compound, symmetry, case, method, remark, ⟨d(C–N)⟩ over 2 N neighbors of the defect C [Å], net μ_spin [μB]
β-Si3N4, P63/m, "C on Si's site next to Hf on Si's site, charge -3, C1 symmetry", r²SCAN, "the defect has a further local mode, which wasn't calculated", 1.406, 1